First-principles data

- Co1 Ni1 Te2 (space group P-3m1, #164): PBEsol calculated band gap 0.00 eV
- Hf3 N8 Sn3 (space group P-6, #174): PBE volume 17.2 Å³/atom
- TiPd3Al2 (space group P-3m1): PBEsol density 8.024 g/cm³, mean distance to the nearest neighbour 2.648 Å, lattice constant a 4.349 Å, lattice constant c 5.321 Å, mean distance from the Pd site to its first shell of neighbours 2.796 Å
- Co1 Ir1 (space group R-3m, #166), -2.4% biaxial strain in the (0001) plane, other dimensions held: PET-OMat-S (machine-learned potential) energy relative to the unstrained cell 24.93 meV/atom, mean in-plane stress, positive in tension -13.21 GPa
- Mo1 Si4 Ta1 Ti2 (space group Pmm2, #25): LDA calculated band gap 0.00 eV
- B1 In2 P3 (space group P3m1, #156): PBEsol density 4.481 g/cm³, mean distance to the nearest neighbour 2.258 Å, lattice constant a 3.839 Å, lattice constant c 9.678 Å, mean distance from the B site to its 4 nearest neighbours 2.202 Å
- Ge1 Ni1 Pt1 Si1 (space group P21/m, #11): r2SCAN calculated band gap 0.00 eV
- O3 W1 (space group Pm-3m, #221), +1% uniaxial strain along [001]: rev-vdW-DF2 energy relative to the unstrained cell 2.591 meV/atom, uniaxial stress, positive in tension 5.950 GPa
- S2 Se2 Sn1 W1 (space group P3m1, #156): optB88-vdW lowest optical phonon at the zone centre (negative if imaginary) 22.17 cm⁻¹
- Ge1 N4 Si2 (space group P21/m, #11): PBEsol electron effective mass 0.42 m_e
- C1 Ge1 Si1 Sn1 (space group P3m1, #156): rev-vdW-DF2 lattice constant a 3.250 Å, lattice constant c 23.58 Å, density 5.344 g/cm³, mean distance to the nearest neighbour 2.266 Å
- Cu2 Ga1 O4 Sc1 (space group P-3m1, #164), +1.6% uniaxial strain along [0001]: PBEsol lowest optical phonon at the zone centre (negative if imaginary) 52.08 cm⁻¹, mean electronic relative permittivity 6.114, long-wavelength refractive index (mean over directions) 2.473